DFT results

GdCu8Mg3InSi3Te4Se12 (Pm) by HSE06 hybrid DFT → calculated energy gap 1.6 eV
Li2C2 (Immm) by r2SCAN+rVV10 → shear modulus μ 31 GPa, elastic modulus 75 GPa
TiSi2O6 (Pbca) by r2SCAN (on a learned potential's structures, which DFT didn't relax again where its forces were small, with any size correction from that potential's own relaxations) → diffusion barrier of interstitial copper along the most favourable path 1.53 eV
π-lutetium borate, ion: Cu, by: interstitial, directions: 1 by HSE06 (on a learned potential's structures, which DFT didn't relax again where its forces were small, with any size correction from that potential's own relaxations, and in HSE06's lattice) → lowest barrier to long-range interstitial Cu migration with the HSE06 hybrid functional 1.56 eV
CaPbTe2 (I41/amd), neutral tellurium vacancy (V_Te) by r2SCAN+rVV10 → change in total supercell magnetisation on introducing a vacancy 0.00 μB
vanadyl arsenate (P4/n) by r2SCAN meta-GGA → formation energy per atom -1.9 eV atom⁻¹
Ni23Ge6Se4 (C222) by r2SCAN+rVV10 → volume per atom 12 Å³/atom
Cs6Li5AlAs2Te2S2 (Pccm) by HSE06 hybrid DFT → calculated minimum direct band gap 2.44 eV, bandgap calculated with spin–orbit coupling (SOC) 2.34 eV
Lu2BiO3Cl3 (P21/m) by PBE0 → calculated energy gap 6.0 eV
Ba2AgInTe4 (I-42m) by r2SCAN meta-GGA → ion-clamped dielectric constant (r²SCAN) 8.47
ordered CsSe0.5S0.5 (P21/c) by r2SCAN+rVV10 → volume per atom 39 Å³/atom
Ag5Cl (P-3m1) by r2SCAN meta-GGA → volume per atom 18 Å³/atom